First-principles data

formula  case  theory  remark  quadrupole coupling C_Q of ¹¹⁵In [MHz]  field-gradient asymmetry η
low-density a-InGaZnO₄ (ρ = 5.24 g/cm³)  In atom (bonded to 4 O; to 5 O without the defect; 2.55 Å from the defect) at an O vacancy (charge +2; the missing O was bonded to 2 In and 1 Ga; nearest metals In at 2.4 Å, Ga at 2.5 Å, In at 2.6 Å, Ga at 3.2 Å and In at 3.4 Å)  DFT (r2SCAN)  such values missed their lab check, which had only other elements; a learned potential made the glass  335  0.30